DFT results

[r²SCAN] La₃Ag₄Sn₂ (C2/m): ωp = 2.23 eV, Fermi velocity vF (rms) = 4.27 ×10⁵ m/s, interconnect figure of merit ρλ = 45.2 ×10⁻¹⁶ Ω m², ωp,min = 1.37 eV, ħω_p (max) = 2.80 eV, resistivity scaling figure of merit ρλ for the best axis = 30.1 ×10⁻¹⁶ Ω m²
[r²SCAN] YNiCuGa₂ (I4̄m2): ωp = 5.86 eV, Fermi velocity vF (rms) = 6.03 ×10⁵ m/s, interconnect figure of merit ρλ = 9.09 ×10⁻¹⁶ Ω m², ωp,min = 5.79 eV, ħω_p (max) = 6.01 eV, resistivity scaling figure of merit ρλ for the best axis = 8.77 ×10⁻¹⁶ Ω m²
[r²SCAN] Pd₆Cu₅Te (Immm): ωp = 4.07 eV, Fermi velocity vF (rms) = 5.33 ×10⁵ m/s, interconnect figure of merit ρλ = 16.7 ×10⁻¹⁶ Ω m², ωp,min = 3.43 eV, ħω_p (max) = 4.99 eV, resistivity scaling figure of merit ρλ for the best axis = 11.9 ×10⁻¹⁶ Ω m²
[r²SCAN] Ta6Fe5Ru (Cmmm): ωp = 4.10 eV, Fermi velocity vF (rms) = 3.88 ×10⁵ m/s, interconnect figure of merit ρλ = 12.5 ×10⁻¹⁶ Ω m², ωp,min = 3.90 eV, ħω_p (max) = 4.23 eV, resistivity scaling figure of merit ρλ for the best axis = 11.6 ×10⁻¹⁶ Ω m²
[r²SCAN] Sc3Te2S2 (C2/m): ωp = 2.78 eV, Fermi velocity vF (rms) = 4.91 ×10⁵ m/s, interconnect figure of merit ρλ = 31.9 ×10⁻¹⁶ Ω m², ωp,min = 2.15 eV, ħω_p (max) = 3.57 eV, resistivity scaling figure of merit ρλ for the best axis = 19.9 ×10⁻¹⁶ Ω m²
[r²SCAN] Li₆Sr₃Pb₅ (Immm): ωp = 2.83 eV, Fermi velocity vF (rms) = 5.01 ×10⁵ m/s, interconnect figure of merit ρλ = 32.5 ×10⁻¹⁶ Ω m², ωp,min = 2.07 eV, ħω_p (max) = 3.16 eV, resistivity scaling figure of merit ρλ for the best axis = 25.3 ×10⁻¹⁶ Ω m²
[r²SCAN] Ti₂PtGe₂ (C2/m): ωp = 2.27 eV, Fermi velocity vF (rms) = 2.52 ×10⁵ m/s, interconnect figure of merit ρλ = 26.7 ×10⁻¹⁶ Ω m², ωp,min = 2.04 eV, ħω_p (max) = 2.60 eV, resistivity scaling figure of merit ρλ for the best axis = 22.3 ×10⁻¹⁶ Ω m²
[r²SCAN] MoSi2-type Ti₂Zn: ωp = 3.89 eV, Fermi velocity vF (rms) = 3.19 ×10⁵ m/s, interconnect figure of merit ρλ = 11.0 ×10⁻¹⁶ Ω m², ωp,min = 3.54 eV, ħω_p (max) = 4.06 eV, resistivity scaling figure of merit ρλ for the best axis = 9.98 ×10⁻¹⁶ Ω m²
[r²SCAN] CoNi₂Cu (Pmmm): ωp = 6.67 eV, Fermi velocity vF (rms) = 5.12 ×10⁵ m/s, interconnect figure of merit ρλ = 7.13 ×10⁻¹⁶ Ω m², ωp,min = 6.34 eV, ħω_p (max) = 7.02 eV, resistivity scaling figure of merit ρλ for the best axis = 5.96 ×10⁻¹⁶ Ω m²
[r²SCAN] La3NiRh6Pt2 (R-3m): ωp = 2.98 eV, Fermi velocity vF (rms) = 3.43 ×10⁵ m/s, interconnect figure of merit ρλ = 19.9 ×10⁻¹⁶ Ω m², ωp,min = 2.68 eV, ħω_p (max) = 3.12 eV, resistivity scaling figure of merit ρλ for the best axis = 18.9 ×10⁻¹⁶ Ω m²
[r²SCAN] Pd₃AuSn₆ (R3̄m): ωp = 5.76 eV, Fermi velocity vF (rms) = 9.39 ×10⁵ m/s, interconnect figure of merit ρλ = 14.4 ×10⁻¹⁶ Ω m², ωp,min = 4.47 eV, ħω_p (max) = 6.30 eV, resistivity scaling figure of merit ρλ for the best axis = 12.1 ×10⁻¹⁶ Ω m²
[r²SCAN] Sr₆In₂O (Fm3̄m): ωp = 2.47 eV, Fermi velocity vF (rms) = 3.36 ×10⁵ m/s, interconnect figure of merit ρλ = 33.0 ×10⁻¹⁶ Ω m², spin polarisation of the current = -14 %
[r²SCAN] Ti₂Co (Cmcm): ωp = 3.21 eV, Fermi velocity vF (rms) = 2.65 ×10⁵ m/s, interconnect figure of merit ρλ = 14.2 ×10⁻¹⁶ Ω m², ωp,min = 2.26 eV, ħω_p (max) = 3.61 eV, resistivity scaling figure of merit ρλ for the best axis = 11.1 ×10⁻¹⁶ Ω m²
[r²SCAN] InTaS₂ (P6̄m2): ωp = 3.69 eV, Fermi velocity vF (rms) = 5.67 ×10⁵ m/s, interconnect figure of merit ρλ = 21.9 ×10⁻¹⁶ Ω m², ωp,min = 2.86 eV, ħω_p (max) = 4.04 eV, resistivity scaling figure of merit ρλ for the best axis = 18.1 ×10⁻¹⁶ Ω m²
[r²SCAN] Zr₄ZnGa (P4/mcc): ωp = 3.17 eV, Fermi velocity vF (rms) = 2.83 ×10⁵ m/s, interconnect figure of merit ρλ = 15.1 ×10⁻¹⁶ Ω m², ωp,min = 2.59 eV, ħω_p (max) = 4.10 eV, resistivity scaling figure of merit ρλ for the best axis = 9.76 ×10⁻¹⁶ Ω m²
[r2SCAN+rVV10] Cs₃Tl₂Br₅Cl₂ (I4/mmm): ωp = 2.35 eV, Fermi velocity vF (rms) = 7.01 ×10⁵ m/s, interconnect figure of merit ρλ = 63.6 ×10⁻¹⁶ Ω m², ωp,min = 0.08 eV, ħω_p (max) = 2.88 eV, resistivity scaling figure of merit ρλ for the best axis = 42.4 ×10⁻¹⁶ Ω m²
[r²SCAN] VMo₂Ge (P4₂/mmc): ωp = 3.86 eV, Fermi velocity vF (rms) = 4.09 ×10⁵ m/s, interconnect figure of merit ρλ = 14.8 ×10⁻¹⁶ Ω m², ωp,min = 3.71 eV, ħω_p (max) = 4.14 eV, resistivity scaling figure of merit ρλ for the best axis = 12.0 ×10⁻¹⁶ Ω m²
[r²SCAN] Sr₂AlIrO₆ (Fm3̄m): ωp = 2.11 eV, Fermi velocity vF (rms) = 2.68 ×10⁵ m/s, interconnect figure of merit ρλ = 30.2 ×10⁻¹⁶ Ω m²
[r²SCAN] La₃Cu₄Al₄ (I4̄3m): ωp = 2.18 eV, Fermi velocity vF (rms) = 2.53 ×10⁵ m/s, interconnect figure of merit ρλ = 27.9 ×10⁻¹⁶ Ω m²
[r²SCAN] Ti3SbN (C2/m): ωp = 2.36 eV, Fermi velocity vF (rms) = 2.42 ×10⁵ m/s, interconnect figure of merit ρλ = 23.0 ×10⁻¹⁶ Ω m², ωp,min = 2.18 eV, ħω_p (max) = 2.45 eV, resistivity scaling figure of merit ρλ for the best axis = 21.6 ×10⁻¹⁶ Ω m²
[r²SCAN] W₂Ir₂PtB₅ (Imm2): ωp = 3.50 eV, Fermi velocity vF (rms) = 3.85 ×10⁵ m/s, interconnect figure of merit ρλ = 17.6 ×10⁻¹⁶ Ω m², ωp,min = 2.41 eV, ħω_p (max) = 4.17 eV, resistivity scaling figure of merit ρλ for the best axis = 13.7 ×10⁻¹⁶ Ω m²
[r²SCAN] Sc₅HfIn₄ (P4/mmm): ωp = 2.98 eV, Fermi velocity vF (rms) = 3.79 ×10⁵ m/s, interconnect figure of merit ρλ = 25.6 ×10⁻¹⁶ Ω m², ωp,min = 0.94 eV, ħω_p (max) = 3.59 eV, resistivity scaling figure of merit ρλ for the best axis = 17.7 ×10⁻¹⁶ Ω m²
[r²SCAN] Mg2Rh5ZnP2 (P4/mbm): ωp = 3.32 eV, Fermi velocity vF (rms) = 4.79 ×10⁵ m/s, interconnect figure of merit ρλ = 23.4 ×10⁻¹⁶ Ω m², ωp,min = 2.09 eV, ħω_p (max) = 4.94 eV, resistivity scaling figure of merit ρλ for the best axis = 11.6 ×10⁻¹⁶ Ω m²
[r²SCAN] Ba₂Cu₅Zn₁₂ (R3̄m): ωp = 3.82 eV, Fermi velocity vF (rms) = 5.42 ×10⁵ m/s, interconnect figure of merit ρλ = 20.3 ×10⁻¹⁶ Ω m², ωp,min = 3.44 eV, ħω_p (max) = 4.47 eV, resistivity scaling figure of merit ρλ for the best axis = 15.6 ×10⁻¹⁶ Ω m²